Simulation summary

Nb (Im-3m); revPBE; K_0 167 GPa [experimental value: bulk modulus 170.3 GPa (bcc)]
cubic Al2 Mn1 (Fm-3m, #225); DFT (r2SCAN); K_0 79 GPa
fcc platinum; DFT (PBE); K_0 250 GPa [experimental value: bulk modulus 276 GPa (fcc)]
orthorhombic Co1 Mn1 Pt2 (Pmmm, #47); PET-OMat-S (machine-learned potential); K_0 214 GPa